With HISS, we obtain for N vacancy close to the Al$_{0.25}$Ga$_{0.75}$N(0001)/Al$_{2}$O$_{3}$ interface (6.1 Å into the Al0.25Ga0.75N from interface 2, the N face, (000-1), of Al0.25Ga0.75N against Al2O3, at a site bonded to 4 Ga) (remark: one site in one model; a metastable level in HSE06; the same calculation in HSE06 missed its lab check) a +2/+1 CTL relative to the Al$_{0.25}$Ga$_{0.75}$N VBM of 1.44 eV, a +1/0 CTL relative to the Al$_{0.25}$Ga$_{0.75}$N VBM of 4.07 eV and a 0/-1 CTL relative to the Al$_{0.25}$Ga$_{0.75}$N VBM of 3.87 eV.
With TASK, we obtain for V_Ga near the interface of SiO$_{2}$ on polar Al$_{0.25}$Ga$_{0.75}$N surfaces (0.8 Å into the Al0.25Ga0.75N from interface 1, the metal face, (0001), of Al0.25Ga0.75N against SiO2, at a site bonded to 3 N + 1 O) (remark: one site in one model; the defect moves or rebonds away from this site; includes a wider rearrangement of the stack; not converged with the cell's size; the same calculation in HSE06 missed its lab check) a +3/+2 CTL relative to the Al$_{0.25}$Ga$_{0.75}$N VBM of 1.36 eV.